monoclinic CdCu2GeS3Se in Cm, (010) surface plane, 11.7 Å thick by r2SCAN meta-GGA -> conduction band minimum below the vacuum level 4.51 eV
tetragonal AlPt2Co3 in P4/mmm by EAM (force field) -> softest optical mode frequency at q = 0 (negative if unstable) 62.88 cm^-1